Relaxed structures from a DFT study of these cases:
- Zr in place of one Si atom in the top plane of the Si-terminated IrSi(011) surface; axes b < a < c
- Zr in place of one Si atom 1.5 Å below the Si-terminated IrSi(011) surface; axes b < a < c
- Zr in place of one Si atom 2.7 Å below the Si-terminated IrSi(011) surface; axes b < a < c

They can include metastable forms, forms that only their symmetry keeps from distorting, and reference structures, such as a clean host or a free molecule. Many lattices were held, and may come from another functional. Learned potentials proposed many of the starting structures, and made any amorphous part.

A slab (32 Ir, 31 Si and 1 Zr atoms), relaxed in rev-vdW-DF2 with the first 20 atoms held:
64
Lattice="9.0045 0 0 -2.1388 8.7468 0 0 0 24.1" pbc="T T F"
Si 1.628 0.965 5.5
Si 7.384 2.563 5.5
Si 5.061 5.339 5.5
Si 1.812 6.936 5.5
Ir 3.87 0.513 6.288
Ir 8.356 0.492 6.288
Ir 2.784 4.865 6.288
Ir 7.303 4.887 6.288
Ir 0.675 2.987 6.55
Ir 5.194 3.008 6.55
Ir -0.377 7.381 6.55
Ir 4.108 7.36 6.55
Si 6.166 0.937 7.338
Si 2.918 2.535 7.338
Si 0.594 5.311 7.338
Si 6.351 6.908 7.338
Si 2.835 0.018 8.418
Si 8.591 1.615 8.418
Si 6.268 4.391 8.418
Si 3.02 5.989 8.418
Ir 4.001 3.91 9.236
Ir -1.573 8.284 9.244
Ir 2.959 8.301 9.244
Ir -0.474 3.928 9.255
Ir 1.887 2.022 9.466
Ir 6.415 2.064 9.454
Ir 0.843 6.433 9.476
Ir 5.319 6.405 9.465
Si 4.151 1.594 10.213
Si 1.803 4.345 10.236
Si -1.434 5.965 10.241
Si 5.232 8.731 10.245
Si 0.73 0.701 11.343
Si 7.419 3.484 11.342
Si 4.18 5.102 11.327
Si 1.847 7.852 11.334
Ir 0.661 3.019 12.129
Ir 5.136 3.019 12.102
Ir -0.436 7.389 12.141
Ir 4.091 7.417 12.133
Ir 3.031 1.127 12.266
Ir 7.539 1.164 12.337
Ir 1.976 5.541 12.32
Ir 6.463 5.506 12.318
Si 5.26 0.719 13.143
Si 2.933 3.433 13.061
Si -0.281 5.06 13.141
Si 6.374 7.838 13.146
Si -0.43 2.523 14.301
Si 5.37 4.173 14.276
Si 3.008 6.914 14.274
Si -0.154 8.522 14.297
Ir 1.875 2.134 14.855
Ir 5.332 6.51 14.928
Ir 6.292 2.032 14.989
Ir 0.749 6.347 14.957
Ir 7.601 4.549 15.148
Ir 3.116 4.642 15.071
Ir 4.194 0.192 15.193
Ir 8.773 0.242 15.215
Si 4.072 2.575 15.816
Si -1.419 6.884 15.841
Si 4.319 8.497 15.805
Zr 0.85 4.057 16.385

A slab (32 Ir, 31 Si and 1 Zr atoms), relaxed in rev-vdW-DF2 with the first 20 atoms held:
64
Lattice="9.0045 0 0 -2.1388 8.7468 0 0 0 24.1" pbc="T T F"
Si 1.628 0.965 5.5
Si 7.384 2.563 5.5
Si 5.061 5.339 5.5
Si 1.812 6.936 5.5
Ir 3.87 0.513 6.288
Ir 8.356 0.492 6.288
Ir 2.784 4.865 6.288
Ir 7.303 4.887 6.288
Ir 0.675 2.987 6.55
Ir 5.194 3.008 6.55
Ir -0.377 7.381 6.55
Ir 4.108 7.36 6.55
Si 6.166 0.937 7.338
Si 2.918 2.535 7.338
Si 0.594 5.311 7.338
Si 6.351 6.908 7.338
Si 2.835 0.018 8.418
Si 8.591 1.615 8.418
Si 6.268 4.391 8.418
Si 3.02 5.989 8.418
Ir -0.464 3.929 9.218
Ir -1.573 8.283 9.222
Ir 2.959 8.317 9.206
Ir 3.999 3.945 9.303
Ir 6.422 2.075 9.434
Ir 0.85 6.446 9.39
Ir 1.908 2.056 9.473
Ir 5.305 6.421 9.485
Si 4.182 1.596 10.193
Si -1.444 5.907 10.152
Si 1.801 4.425 10.334
Si 5.215 8.732 10.294
Si 0.777 0.723 11.324
Si 7.494 3.423 11.345
Si 1.971 7.796 11.344
Si 4.215 5.086 11.422
Ir -0.411 7.332 11.823
Ir 0.724 3.015 12.132
Ir 5.216 2.988 12.124
Ir 3.073 1.161 12.231
Ir 6.539 5.483 12.288
Ir 7.631 1.092 12.395
Ir 4.12 7.366 12.352
Ir 2.026 5.502 12.566
Si -0.259 5.003 13.214
Si 6.537 7.781 13.181
Si 5.325 0.707 13.347
Si 3.053 3.392 13.261
Zr 0.475 8.085 14.16
Si 0.004 2.302 14.328
Si 5.796 3.982 14.302
Si 3.332 6.686 14.554
Ir 6.743 1.845 15.115
Ir 2.324 1.891 15.121
Ir 5.736 6.306 15.055
Ir 0.239 0.017 15.245
Ir 3.587 4.407 15.327
Ir -0.965 4.345 15.362
Ir 1.218 6.143 15.679
Ir 2.539 8.744 15.666
Si 4.834 8.332 15.905
Si 4.585 2.38 15.96
Si 1.282 3.797 15.98
Si -1.06 6.676 16.057

A slab (32 Ir, 31 Si and 1 Zr atoms), relaxed in rev-vdW-DF2 with the first 20 atoms held:
64
Lattice="9.0045 0 0 -2.1388 8.7468 0 0 0 24.1" pbc="T T F"
Si 1.628 0.965 5.5
Si 7.384 2.563 5.5
Si 5.061 5.339 5.5
Si 1.812 6.936 5.5
Ir 3.87 0.513 6.288
Ir 8.356 0.492 6.288
Ir 2.784 4.865 6.288
Ir 7.303 4.887 6.288
Ir 0.675 2.987 6.55
Ir 5.194 3.008 6.55
Ir -0.377 7.381 6.55
Ir 4.108 7.36 6.55
Si 6.166 0.937 7.338
Si 2.918 2.535 7.338
Si 0.594 5.311 7.338
Si 6.351 6.908 7.338
Si 2.835 0.018 8.418
Si 8.591 1.615 8.418
Si 6.268 4.391 8.418
Si 3.02 5.989 8.418
Ir -0.492 3.921 9.25
Ir 4.001 3.907 9.197
Ir -1.579 8.269 9.222
Ir 2.943 8.317 9.228
Ir 1.889 2.016 9.436
Ir 5.312 6.395 9.446
Ir 6.395 2.057 9.48
Ir 0.838 6.429 9.459
Si 1.827 4.326 10.202
Si 4.126 1.618 10.31
Si -1.454 5.952 10.298
Si 5.244 8.713 10.257
Si 0.83 0.637 11.338
Si 1.927 7.846 11.326
Si 7.415 3.414 11.353
Si 4.259 4.982 11.351
Ir 0.673 2.991 11.972
Ir -0.366 7.339 12.148
Ir 4.17 7.325 12.143
Ir 1.994 5.584 12.198
Ir 5.211 2.957 12.282
Ir 3.156 1.017 12.432
Ir 7.649 1.056 12.362
Ir 6.58 5.417 12.448
Si 5.405 0.597 13.242
Si -0.156 4.988 13.2
Si 6.463 7.736 13.241
Zr 2.855 3.496 13.528
Si 0.002 2.259 14.288
Si 3.354 6.576 14.355
Si 0.156 8.273 14.364
Si 5.694 3.936 14.462
Ir 6.674 1.763 15.067
Ir 1.122 6.086 15.082
Ir 5.644 6.239 15.199
Ir -1.026 4.282 15.282
Ir -2.056 8.741 15.334
Ir 2.383 8.668 15.315
Ir 2.201 1.792 15.453
Ir 3.576 4.4 15.774
Si -1.077 6.634 15.876
Si 4.637 8.243 15.898
Si 4.536 2.244 16.025
Si 1.185 3.854 16.066

A slab (32 Ir, 31 Si and 1 Zr atoms), relaxed in rev-vdW-DF2 with the first 20 atoms held:
64
Lattice="9.0045 0 0 -2.1388 8.7468 0 0 0 24.1" pbc="T T F"
Si 1.628 0.965 5.5
Si 7.384 2.563 5.5
Si 5.061 5.339 5.5
Si 1.812 6.936 5.5
Ir 3.87 0.513 6.288
Ir 8.356 0.492 6.288
Ir 2.784 4.865 6.288
Ir 7.303 4.887 6.288
Ir 0.675 2.987 6.55
Ir 5.194 3.008 6.55
Ir -0.377 7.381 6.55
Ir 4.108 7.36 6.55
Si 6.166 0.937 7.338
Si 2.918 2.535 7.338
Si 0.594 5.311 7.338
Si 6.351 6.908 7.338
Si 2.835 0.018 8.418
Si 8.591 1.615 8.418
Si 6.268 4.391 8.418
Si 3.02 5.989 8.418
Ir -1.635 8.273 9.009
Ir -0.501 3.924 9.228
Ir 4.007 3.928 9.245
Ir 2.907 8.296 9.283
Ir 1.86 2.1 9.382
Ir 6.394 2.03 9.459
Ir 0.806 6.435 9.496
Ir 5.331 6.399 9.463
Si 5.284 8.722 10.332
Si 4.103 1.562 10.441
Si 1.846 4.387 10.364
Si -1.423 5.912 10.369
Zr 1.298 0.283 11.296
Si 7.78 3.191 11.389
Si 4.551 4.803 11.411
Si 2.21 7.557 11.45
Ir 5.531 2.734 12.307
Ir 1.003 2.783 12.32
Ir 4.462 7.112 12.294
Ir 7.984 0.827 12.491
Ir 2.404 5.187 12.545
Ir 6.882 5.206 12.532
Ir 0.066 6.96 12.524
Ir 3.516 0.797 12.732
Si 5.771 0.402 13.349
Si 3.339 3.151 13.377
Si 0.091 4.705 13.393
Si 6.759 7.515 13.388
Si 0.106 2.111 14.49
Si 5.89 3.795 14.485
Si 3.517 6.499 14.475
Si 0.307 8.183 14.593
Ir 6.841 1.641 15.19
Ir 1.241 6.011 15.2
Ir 5.828 6.111 15.21
Ir 2.397 1.754 15.262
Ir -0.886 4.164 15.449
Ir 3.679 4.256 15.443
Ir 2.559 8.565 15.395
Ir -1.902 8.619 15.477
Si 4.667 2.167 16.025
Si 1.38 3.744 16.04
Si 4.803 8.105 16.016
Si -0.94 6.51 16.051
